First-principles data

regular silicon-silicon bond close to the Si(001)/nitrided SiO2 interface, 1.2 Å into the Si from interface 1, total charge 0, reaction: Si-Si + H2 → Si-H + H-Si by HSE06 + transition-state theory with a kT/h prefactor (remark: one path at one site in one model; not checked against measurements) -> log10 of the zero-point-corrected forward rate per second (at 125 °C) -15.1, log10 of the zero-point-corrected forward rate per second (at 400 °C) -3.4, log10 of the zero-point-corrected reverse rate per second (at 125 °C) -1.7, log10 of the zero-point-corrected reverse rate per second (at 400 °C) 4.5
C DB with three Si nearest neighbours near the interface of SiO2/4H-SiC, polar faces, 0.8 Å into the 4H-SiC from interface 2, the C face, (000-1), of 4H-SiC against SiO2, total charge -1, reaction: C-H + H in a bond of the channel → bare C + H2 by HSE06 + transition-state theory with a kT/h prefactor (remark: one path at one site in one model; the bonds that change differ from those named; an end point may not be fully relaxed; more than one step, with one saddle converged; the reactants have a lower arrangement; this method missed its lab check) -> log10 of the zero-point-corrected forward rate per second (at 125 °C) 6.0, log10 of the zero-point-corrected forward rate per second (at 400 °C) 9.0